{"formula": "rearranged, otherwise clean β-Ga2O3(010) slab with HBr adsorbed at an areal density of 10.2 nm⁻²", "case": "surface unit cell of 1.37 nm²", "xc": "r²SCAN+rVV10", "remark": "a rebuilt layer, which a real surface needn't reach; from a provisional projection", "baseline mean ICOHP per surviving O–Ga back bond, prior to modification, surface O that goes on to bond 1 added H [eV]": -5.57, "avg. ICOHP (O–Ga back bonds, intact), after modification, surface O bound to 1 added H [eV]": -5.14}